Computed values

At the DFT-r2SCAN level, Sc2AuGa (P4/mmm) shows a ΔEf of -0.7 eV/atom.
At the DFT-r2SCAN level, Nb2Rh2InSb (I-42d) shows a ΔEf of -0.5 eV/atom.
At the DFT-r2SCAN level, the Sc-Au-Sn compound Sc₂AuSn (No. 139) shows a ΔEf of -0.7 eV/atom.
According to DFT-r2SCAN, titanium iridium telluride (Ti₆IrTe₂) (No. 189) has a ΔEf of -0.6 eV/atom.